DFT results

orthorhombic sulfurous anhydride (SO2) (Aea2) (at 0.5 GPa) was studied in DFT (LDA), where its computed band-gap energy equals 1.62 eV.